Computed values

formula & symmetry & case & theory & remark & result & observed \\
\hline
O5 Ti4 & I4/m & substitutional Nb impurity at the Ti site (NbTi), 1 in 16 & HSE06 & doubtful: the cell isn't fully relaxed & energy of substitution 1.40 eV & - \\
ordered In₀.₅Ga₀.₅Se₀.₂₅Te₀.₇₅ & Cm & - & vdW-DF-C09 & - & mean density of states in a window of roughly ±0.4 eV centred on EF 0.396 states/eV per atom & - \\
La1 O6 Sr1 Ti2 & I4̄2m & neutral La-on-Sr antisite defect (LaSr), 40-atom cell, from the pure elements & MACE-MPA-0 (machine-learned potential) & - & defect formation enthalpy ΔHf -0.30 eV & - \\
Pd8 Ru1 & I4/mmm & - & PBEsol & doubtful: the cells may be in different spin or electronic states, so their differences needn't come from the stated change & volume per atom 14.5 A^3/atom & - \\
Mg5 Ni1 Pd4 (1 1 0) surface & P4/mmm & 8.5 Å film & HSE06 & doubtful: it includes the strain energy of another functional's geometry & surface energy per unit area 1.18 J/m^2 & - \\
As1 Ga3 P2 & Pmn2₁ & neutral Ga-site vacancy (VGa) (next to 1 As and 3 P), 24-atom cell & r2SCAN & - & average outward breathing displacement of the defect's nearest neighbours -0.112 Å; maximum displacement of a host atom from its unrelaxed position 0.256 Å & - \\
alpha-PbO2-type GeO₂ & Pbcn & substitutional Ru impurity at the Ge site (RuGe), 1 in 8 & HSE06 & - & calculated largest spacing between adjacent energy levels near the Fermi level 1.998 eV; calculated HOMO-LUMO gap 1.998 eV; total spin moment ms of the cell 2 μB; maximum site-projected spin moment 1.303 μB & undoped GeO2 (rutile, P42/mnm): band gap 4.6 eV \\
Ir3 Nb1 & Pm3̄m & substitutional Co impurity at the Ir site (CoIr), 4.17% Co & MS-B86bl & - & mean density of states in a window of roughly ±0.4 eV centred on EF 0.439 states/eV per atom & - \\
Ge2 Na1 Pd3 & Imma & substitutional Cd impurity at the Pd site (CdPd) (site 2 of 2), 1 in 18 & r2SCAN & - & unit-cell edge length a 7.348 Å; lattice parameter b 10.03 Å; c lattice constant 5.804 Å; mean dopant-site bond length (CN = 4) 2.680 Å; relative change in volume per atom 1.056 % & - \\
Ir1 Mo2 Rh5 & Amm2 & neutral Mo-on-Rh antisite defect (MoRh) (site 2 of 3), 32-atom cell & HSE06 & - & mean density of states in a window of roughly ±0.4 eV centred on EF 0.542 states/eV per atom & - \\
5H-CaAlSi & P-6m2 & Cd substituting for Ca (site 3 of 3), 1 in 15 & PBEsol & doubtful & energy of substitution 2.31 eV & - \\
Al1 Pd5 Zn2 & I4/mmm & - & PET-OMat-S (machine-learned potential) & - & G_VRH 49.39 GPa; Hill-averaged Young's modulus 133.5 GPa; elastic stiffness constant C11 204.2 GPa; elastic stiffness constant C12 108.7 GPa; elastic stiffness constant C13 136.5 GPa; elastic stiffness constant C33 173.8 GPa & - \\
stannite Cu2CdSnSe4 & I-42m & W substituting for Cu, 1 in 8 & PET-OMat-S+D3(BJ) (machine-learned potential) & - & energy of substitution 3.04 eV & - \\
Ti3 W4 & Fmm2 & - & EAM (force field) & - & volume per atom 16.6 A^3/atom & - \\
Ru2 Ta3 W1 (1 0 1) surface & P4/mmm & 9.0 Å film & PBEsol & - & surface energy per unit area 3.36 J/m^2 & - \\
Cr1 Cs2 I6 Li1 & P3̄m1 & substitutional Te impurity at the I site (TeI), 1 in 18 & r²SCAN+rVV10 & - & total spin moment ms of the cell 10 μB; maximum site-projected spin moment 3.199 μB & - \\
HfCuGeSi & P4/nmm & (100) surface, 11.1 Å film & r2SCAN & - & surface energy per unit area 1.91 J/m^2 & - \\
MgAu5As & P4/mmm & - & PBEsol & - & mean density of states in a window of roughly ±0.4 eV centred on EF 0.362 states/eV per atom & - \\
In1 La1 Mg1 Zn2 (1 0 0) surface & I4̄m2 & 4.4 Å film & HSE06 & - & mean density of states in a window of roughly ±0.2 eV centred on EF 0.761 states/eV per atom & - \\
La6 N1 O1 Sn2 & Fm3̄m & substitutional P impurity at the N site (PN), 1 in 4 & r2SCAN & - & mean density of states in a window of roughly ±0.4 eV centred on EF 0.772 states/eV per atom & - \\
Cs2AgCuBr6 & I4/mmm & (100) surface, 11.1 Å film & HSE06 & - & calculated electronic band gap 1.03 eV & - \\
Ca1 Fe6 Ge6 & P6/mmm & - & PBEsol & doubtful & unit-cell edge length a 4.997 Å; c lattice constant 8.002 Å & - \\
Pb3 Se1 Te2 & Pmmn & - & HSE06 & - & volume per atom 32.8 A^3/atom & - \\
Mn2FeCo & I4/mmm & (100) surface, 6.9 Å film & PBEsol & doubtful & E_vac − EF 4.76 eV & - \\
Ca2 Ga6 La1 (101̄0) surface & P6/mmm & 6.4 Å film & r2SCAN & - & calculated electronic band gap 0.00 eV & - \\
O7 Sr1 V3 & Pmmn & substitutional Bi impurity at the vanadium site (Bi_V) (9-fold site), 1 in 12 & EV93 & - & calculated largest spacing between adjacent energy levels near the Fermi level 0.861 eV; calculated HOMO-LUMO gap 0.048 eV & - \\
La1 Mn1 O6 Sb1 & P312 & - & TASK & - & me* 1.58 mₑ & - \\
ordered In₀.₈₇₅Ga₀.₁₂₅Se & - & free-standing 2D crystal & HSE06 & doubtful & E_vac − E_CBM 4.17 eV & - \\
Ge1 Mn6 N2 Zn1 & P4/mmm & neutral N-on-Zn antisite defect (NZn), 40-atom cell & r2SCAN & - & maximum site-projected spin moment 3.420 μB & - \\
ordered Hf₀.₇₅Zr₂.₂₅O & R32 & substitutional F impurity at the O site (FO) (next to 3 Hf and 3 Zr), 1 in 8 & r2SCAN & - & energy of substitution 2.05 eV & - \\
P1 S1 U1 & P4/nmm & - & TM & - & mean density of states in a window of roughly ±0.2 eV centred on EF 1.397 states/eV per atom; spin polarization near the Fermi level 76.32 %; maximum site-projected spin moment 2.032 μB & ordered moment 1.6 μB (ZrSiS type, for U) \\
SrCa3O4 & Pm-3m & K substituting for Sr, 1 in 4 & r2SCAN & - & total spin moment ms of the cell 1 μB; maximum site-projected spin moment 0.150 μB & - \\